Calculated properties

- monoclinic LiSbO2 (space group P21/m): PBE0 calculated smallest direct gap 5.031 eV
- monoclinic AgFeBr2I2 (space group C2): HISS magnetic moment 0.00 μB per atom
- C24H15F6O8PS8 (space group P-1): r²SCAN+D3(BJ) formation energy -0.52 eV per atom
- Ca3W2N6 (space group I4/mmm): DFT-PBEsol formation energy -1.05 eV per atom